{"formula": "pristine TiC(100)", "case": "HfCl4 adsorbed, lateral cell area: 1.21 nm²", "xc": "transition-state theory on rev-vdW-DF2//r2SCAN+rVV10", "remark": "not checked against measurements", "Arrhenius E_des for intact molecular desorption at 250 °C [eV]": 2.45, "log10 of the molecular desorption rate constant in s⁻¹ at 150 °C": -10.9, "log10 of the molecular desorption rate constant in s⁻¹ at 250 °C": -5.3, "log10 of the molecular desorption rate constant in s⁻¹ at 350 °C": -1.5, "log10 of the molecular desorption rate constant in s⁻¹ at 450 °C": 1.2}
{"formula": "a-InGaZnO (In:Ga:Zn = 1:3:2)", "case": "O atom (bonded to 2 In and 1 Ga; to 1 In and 2 Ga without the defect; 3.01 Å from the defect) at an O vacancy holding one H (charge -1; as H on metal; the missing O was bonded to 3 Ga and 1 Zn; nearest metals Ga at 2.0 Å, Ga at 2.2 Å, Ga at 2.4 Å, Zn at 2.4 Å and Ga at 3.0 Å)", "xc": "LAK on r2SCAN geometries", "remark": "such values missed their lab check; a learned potential made the glass; it may ionize in a larger cell; metals trap two of the electrons, and in HSE06 such forms are almost never as stable as charge +1; includes a lasting rearrangement of the glass", "C_Q(¹⁷O) [MHz]": -2.91}
{"formula": "C2H5(ads) → C2H4(ads) + H(ads) on TiSi(210) (Si termination, b < c < a setting)", "xc": "harmonic transition-state theory on r2SCAN+rVV10//rev-vdW-DF2", "remark": "the same calculation in rev-vdW-DF2 missed its lab check on barriers", "log₁₀ of the forward rate constant k_f (s⁻¹) at 200 °C": 6.9, "log₁₀ of the forward rate constant k_f (s⁻¹) at 300 °C": 8.0, "log₁₀ of the forward rate constant k_f (s⁻¹) at 400 °C": 8.8, "log10 of the reverse rate constant in s⁻¹ at 300 °C, per site at unit coverages": 10.0}
{"formula": "a-InGaZnO (In:Ga:Zn = 1:1:2)", "case": "18 In atoms, sample 1, generated by quenching, no defect introduced", "xc": "r2SCAN with semicore states", "remark": "such values missed their lab check, which had only other elements; a learned potential made the glass", "absolute indium-115 quadrupolar coupling C_Q averaged over all indium atoms [MHz]": 220, "mean absolute ¹¹⁵In quadrupolar coupling constant C_Q over the 5 sites coordinated by 5 O atoms [MHz]": 226, "mean absolute ¹¹⁵In quadrupolar coupling constant C_Q over the 11 sites coordinated by 6 O atoms [MHz]": 196}
{"formula": "amorphous In-Ga-Zn oxide (In:Ga:Zn = 2:1:2)", "case": "O atom (bonded to 1 In, 2 Ga and 1 Zn; 2.80 Å from the defect) at an O vacancy holding one H (charge +1; as H on metal; the missing O was bonded to 2 Ga and 1 Zn; nearest metals Ga at 1.8 Å, Zn at 2.1 Å, Ga at 2.3 Å, Zn at 2.9 Å and In at 3.2 Å)", "xc": "DFT-r2SCAN", "remark": "not checked against measurements; a learned potential made the glass; without the cell's charged background, about 0.2 eV higher per unit of positive charge; with the core hole its sign may differ", "O 1s binding energy shift in the initial-state approximation, relative to the O mean in the pristine film [eV]": 0.79, "initial-state O 1s core-level binding energy shift relative to the same atom in the defect-free structure [eV]": -0.10}
{"formula": "CHC* → CH* + C* on N/Ti-terminated TiN(100)", "xc": "rev-vdW-DF2", "remark": "not checked against measurements", "energy change of the surface reaction, each species adsorbed on its own [eV]": 1.54}
{"formula": "c-CH(SiI3)CHCHCHCH on NiSi(111) with mixed Ni/Si termination", "xc": "rev-vdW-DF2", "ZPE change on adsorption [eV]": 0.02, "q_ads (Bader) [e]": -1.23, "change in work function due to adsorption of one adsorbate per 1.16 nm² [eV]": -0.31, "harmonic ν_max of the adsorbate [1/cm]": 3116}
{"formula": "BuPO3H2 adsorbed on W(110), with half a layer of O in threefold hollows (2×1)", "case": "intact molecule, surface coverage 0.59 nm^-2", "xc": "rev-vdW-DF2", "shortest bond length between an O atom of the adsorbate and an W atom of the surface [Å]": 2.18}
{"formula": "gaseous P(OtBu)3", "xc": "PBE0-D3(BJ)", "min. d(P-O) (central atom–ligand) [Å]": 1.606, "maximum P-O distance between the central atom and its ligands [Å]": 1.640, "IAO atomic charge at the P center [e]": 1.20, "q(P) of the central atom from Bader analysis [e]": 2.30}
{"formula": "CsHgBr3", "sg": "Pm-3m", "case": "r2SCAN structure", "xc": "r2SCAN+SOC", "remark": "without dispersion, so weakly bound layers or chains may lie too far apart", "ρλ at constant λ [×10⁻¹⁶ Ω m²]": 131}
{"formula": "an O vacancy in amorphous In-Ga-Zn oxide (In:Ga:Zn = 2:3:1)", "case": "mean over samples", "xc": "HSE06 (relaxed in HSE06) + transition-state theory with r2SCAN prefactors", "remark": "a learned potential made the glass; not checked against measurements", "common logarithm of the defect's effective diffusion coefficient in cm² s⁻¹, 100 °C, E_F = E_C, trapping at charge 0 included": -22.1, "common logarithm of the defect's effective diffusion coefficient in cm² s⁻¹, 200 °C, E_F = E_C, trapping at charge 0 included": -17.7, "common logarithm of the defect's effective diffusion coefficient in cm² s⁻¹, 300 °C, E_F = E_C, trapping at charge 0 included": -14.8, "common logarithm of the defect's effective diffusion coefficient in cm² s⁻¹, 400 °C, E_F = E_C, trapping at charge 0 included": -12.8}
{"formula": "the gas-phase dissociative electron attachment e⁻ + CClBr3 → CBr3⁻ + Cl", "xc": "CCSD(T)//ωB97X-D3(BJ)", "remark": "not checked against measurements", "0 K thermochemical limit for the reaction [eV]": 0.51}
{"formula": "reaction Ru(chd)(CO)3(g) + 8 Al(CH3)3(g) → RuAl6(s) + 2 AlH(CH3)2(g) + C6H6(g) + 3 CO(g) + 20 CH3(g)", "case": "chd: 1,3-cyclohexadiene", "xc": "r2SCAN+rVV10//rev-vdW-DF2", "remark": "this method missed its lab check, putting depositions too far uphill", "reaction energy from total electronic energies [eV]": 33.91, "Gibbs reaction energy at 200 °C, all gases at 1 bar each [eV]": 20.91, "Gibbs reaction energy at 300 °C, all gases at 1 bar each [eV]": 18.63, "Gibbs reaction energy at 400 °C, all gases at 1 bar each [eV]": 16.39}
{"formula": "monoclinic HfO2", "case": "Be_{Hf} defect, total magnetic moment 0 μB for q = 0 and 1 μB for q = -1, metastable configuration at q = -1", "xc": "DFT-HSE06", "remark": "it has rearranged away from the named sites; the same atoms are lower as another defect; one charge is never the lowest (negative U)", "(0/1-) level relative to the valence band maximum [eV]": 1.95, "(0/1-) level's depth below the conduction band minimum [eV]": 3.77}
{"formula": "HfAl", "sg": "Cmcm", "case": "randomly distributed Hf vacancies, mean over directions with stationary atoms, defect-to-lattice-site ratio 6.2:100, or 12% of the hafnium positions", "xc": "r2SCAN + Kubo-Greenwood on PBEsol geometries", "remark": "not checked against measurements", "residual resistivity ρ_0 [μΩ cm]": 142, "concentration-normalised residual resistivity of the defects [μΩ cm per % of sites]": 23}
{"formula": "aqueous cleavage of the Hf-O bond of Hf(OH)3-OZr(OH)3 (a cluster model of doped or mixed HfO2) by HF with H3O⁺", "case": "pathway with the new ligand coordinating to the metal first, 3 additional explicit waters, preformed etchant complex at 1 mol/L", "xc": "r2SCAN-D4/SMD//B3LYP-D4", "remark": "this method missed its lab check; another path, with a much lower barrier, may be taken instead; the metal has fewer neighbors than in many solids, so may react far more easily than its film; the metal may hold too few waters; ωB97M-V's barriers on metals are below measured ones; forms with a further bridge, which can be much lower, were left out", "activation free energy at 25 °C (largest rise from the reactants or any earlier minimum) [kJ mol⁻¹]": 63.5, "log10(k_Eyring/s⁻¹) per bond at 25 °C with 1 mol/L pre-associated etchant": 1.7}